CuPtCaGe₂ in I-4m2, No. 119
functional: r2SCAN
minimum copper–germanium bond distance d_min: 2.47 Å
minimum platinum–germanium bond distance d_min: 2.47 Å
minimum calcium–germanium bond distance d_min: 3.24 Å

NbZrHf₂O in P4/mmm, No. 123
functional: r2SCAN
minimum hafnium–oxygen bond distance d_min: 2.21 Å
minimum zirconium–oxygen bond distance d_min: 2.26 Å
minimum zirconium–niobium bond distance d_min: 3.13 Å

Bi₂NdLi₃ in P-3m1, No. 164
functional: r2SCAN
minimum lithium–bismuth bond distance d_min: 2.81 Å
minimum Li–Li interatomic distance: 2.92 Å
minimum neodymium–bismuth bond distance d_min: 3.31 Å

ZnNb₄C₃ in P6₃/mmc, No. 194
functional: r2SCAN
minimum niobium–carbon bond distance d_min: 2.16 Å
minimum niobium–zinc bond distance d_min: 2.85 Å

MnTlKF₆ in P-31c, No. 163
functional: r²SCAN+U
minimum manganese–fluorine bond distance d_min: 2.13 Å
minimum thallium–fluorine bond distance d_min: 2.18 Å
minimum potassium–fluorine bond distance d_min: 2.67 Å

C₁₄H₁₆N₄S₂Si in P-1, No. 2
functional: r²SCAN+rVV10
minimum hydrogen–carbon bond distance d_min: 1.08 Å
minimum C–C interatomic distance: 1.35 Å
minimum nitrogen–carbon bond distance d_min: 1.36 Å
minimum hydrogen–silicon bond distance d_min: 1.46 Å
minimum carbon–sulfur bond distance d_min: 1.68 Å

PtTa₂Se₇ in C2/m, No. 12
functional: r²SCAN+rVV10
minimum tantalum–selenium bond distance d_min: 2.49 Å
minimum platinum–selenium bond distance d_min: 2.50 Å
minimum Se–Se interatomic distance: 2.62 Å

Ca7Ge2NbN9 in P21/m
functional: r2SCAN
minimum germanium–nitrogen bond distance d_min: 1.82 Å
minimum niobium–nitrogen bond distance d_min: 1.89 Å
minimum calcium–nitrogen bond distance d_min: 2.30 Å

PtN₂S₂ in C2/m, No. 12
functional: r²SCAN+rVV10
minimum N–N interatomic distance: 1.09 Å
minimum platinum–sulfur bond distance d_min: 2.39 Å

CrBiSe₂ in R-3m, No. 166
functional: r²SCAN+rVV10
minimum chromium–selenium bond distance d_min: 2.51 Å
minimum bismuth–selenium bond distance d_min: 2.90 Å

Bi₂Ag₃Ba in C2/m, No. 12
functional: r²SCAN+rVV10
minimum Ag–Ag interatomic distance: 2.78 Å
minimum silver–bismuth bond distance d_min: 2.85 Å
minimum barium–bismuth bond distance d_min: 3.58 Å

KMnIn2Cl5 in Cmc21
functional: r²SCAN+U+rVV10
minimum manganese–chlorine bond distance d_min: 2.43 Å
minimum indium–chlorine bond distance d_min: 3.01 Å
minimum potassium–chlorine bond distance d_min: 3.04 Å